First-principles data

We ran DFT-LDA on iron substituting for molybdenum in MoNbTe4 (P-6m2, no. 187) (1 out of 4) (remark: doubtful: it includes the strain energy of another functional's geometry) and found that its substitution energy E_sub is 1.58 eV.
We ran DFT-LDA on Sb substituting for As in LiAsF6 (R-3) (1 in 4) (remark: doubtful: it includes the strain energy of another functional's geometry) and found that its substitution energy E_sub is -1.41 eV.